Simulation summary

formula & symmetry & functional & result \\
\hline
ilmenite NaNbO3 & - & DD-r2SCANH with spin-orbit coupling & DD-r2SCANH minimum direct gap minus fundamental gap 0.00 eV \\
ordered Hg0.5Cd0.5S & Pna21, orthorhombic & HSE06 & volume 25.7 Å³/atom \\